Task: estimate the GGA-PBEsol result for 15R-ZnS [R3m] (started as R3m (form 2)).
Answer: energy relative to the R3m (form 1) phase -0.50 meV atom⁻¹